Calculations on interstitial H in the HfSiO4/Si(001) interface region (3.7 Å into Si from interface 1, upper Si(001)/HfSiO4 interface, 2 Si bonds at q = +1, 1 Si bonds at q = -1) with TASK (remark: one site in one model; a metastable level in HSE06; its depth differs with its charge; the same calculation in HSE06 missed its lab check) yield an energy of the +1/0 charge transition level above the valence-band maximum of silicon of 0.52 eV. With HISS, we obtain for an O vacancy with added N near the interface of SiO2 on Si(001) (model 3) (0.4 Å into the amorphous SiO2 from interface 1) (remark: one site in one model; one charge is only metastable; the defect moves or rebonds away from this site; its rebonding leaves an atom further out short of a bond; the same calculation in HSE06 missed its lab check) an energy of the 0/-1 charge transition level above the valence-band maximum of silicon of 1.75 eV.